LDA run on KTaO₃ perovskite, (110) film at -2% biaxial strain, space group Cmmm, pseudocubic axes a ≤ b (remark: the same calculation in PBEsol on the r2SCAN+rVV10 structure missed its lab check) finished: optical relative permittivity parallel to a = 5.48, bb component of the electronic dielectric tensor = 5.48, clamped-ion dielectric constant in the c direction = 5.41
r²SCAN-D4/SMD//B3LYP-D4 run on aqueous-phase Si–N bond cleavage by H2O in the silicon nitride model cluster Si(OH)₃-NHSiH₃, no explicit water beyond the model, etchant concentration 1 mol·L⁻¹, direct mechanism, no adduct formed (remark: this method missed its lab check) finished: complexation free energy at 25 °C (reactant complex minus separated reactants) = 5.9 kJ/mol, free energy of activation (ΔG‡) measured from the separate reactants for replacing the Si-N bond with Si-O at 25 °C = 121.1 kJ/mol, free energy of the product complex with respect to the isolated reactants at 25 °C = -26.9 kJ/mol
HSE06 run on wurtzite AlN, germanium substituting for aluminum neighboring a vacancy on the nitrogen sublattice, spin magnetic moments of 1 and 0 μB in charge states +1 and 0, respectively (remark: such values missed their lab check) finished: 0 K emission peak width (FWHM) for capture of a CBM electron by the +1 charge state = 0.51 eV, 0 K emission peak width (FWHM) for capture of a VBM hole by the 0 charge state = 0.51 eV
r2SCAN run on W_Ga with added F near the a-HfO₂/a-InGaZnO₄ interface, depth in a-InGaZnO₄ = 1.4 Å, relative to interface 1 (remark: one site in one model; includes a wider rearrangement of the stack; not checked against measurements) finished: E_b (positive if bound) vs. interstitial F 5.0 Å into amorphous InGaZnO₄, E_F at the valence band maximum of amorphous InGaZnO₄ = -0.01 eV, binding energy versus interstitial F 5.0 Å into amorphous InGaZnO₄, positive if bound, E_F at the center of the a-InGaZnO₄ band gap = -0.01 eV, fluorine binding energy with respect to interstitial F 5.0 Å into amorphous InGaZnO₄ (positive = bound), Fermi level at the conduction-band minimum of amorphous InGaZnO₄ = -0.01 eV
HISS run on interstitial H near the HfO₂/GaAs(110) interface, 1.7 Å into the amorphous HfO2 from interface 2, the lower (110) face of GaAs against HfO2, bonded to 1 O at charge +1, bonded to 1 Ga + 1 Hf at charge -1 (remark: one site in one model; its depth differs with its charge; the same calculation in HSE06 missed its lab check) finished: E(+1/-1) − E_V, with E_V of GaAs = 1.09 eV
HSE06 on r²SCAN+rVV10 geometries run on non-polar orthorhombic (Pbcn) Hf0.5Zr0.5O2 with Sr on 3.12% of the cation sites and Ta on 6.25% of the cation sites, stress-free, one quasi-random Zr15Hf14Ta2SrO64 cell (remark: not checked against measurements) finished: calculated bandgap (counting any defect levels) = 5.77 eV
PBEsol on HSE06 geometries run on monoclinic ZrO₂ (space group P2₁/c), nickel substituting for zirconium, charge +1, spin 1/2, about C1 symmetry, nucleus: Zr with 7 O at 2.03 to 2.47 Å, 2.47 Å from the atom with the most spin (remark: hardly checked against measurements for such a metal; a lower, rearranged state exists; the isotropic part lacks core polarization) finished: b(⁹¹Zr) (axial hf coupling, A∥ = a + 2b) = 0.24 MHz
HSE06 run on HfO₂ (space group Pca2₁), fluorine substituting for oxygen neighboring nitrogen substituting for oxygen, charge -1, spin 1/2, on the O site with 3 Hf at a mean 2.10 Å and the O site with 4 Hf at a mean 2.18 Å, about C1 symmetry, nucleus: Hf with 7 O at 2.06 to 2.25 Å, 3.15 Å from the atom with the most spin (remark: hardly checked against measurements for such a metal; this charge is never the stable one; the electron may be partly the host's own; the orbital term is left out, and may be large; the isotropic part lacks core polarization) finished: A_iso(¹⁷⁷Hf) = -5.40 MHz, ¹⁷⁷Hf anisotropic hyperfine parameter b (A∥ = a + 2b) = 8.49 MHz